Simulation summary

clean Si(001)-2×1, reaction Ge (adatom) + Si (top layer) → Ge (top layer) + Si (adatom) (an adatom's exchange into the top layer), 2.36 nm² cell
functional: r2SCAN+rVV10
remark: not checked against measurements; a bare dimer is flat rather than buckled in some state
reaction energy (negative = exothermic): 0.64 eV
reaction energy for forming the product at the most favourable site found: 0.29 eV